## cubic Ta<sub>2</sub>MoPd (Fm-3m)
PET-OMat-S (machine-learned potential) results
remark: without LO-TO splitting
top zone-centre optical mode: 201 1/cm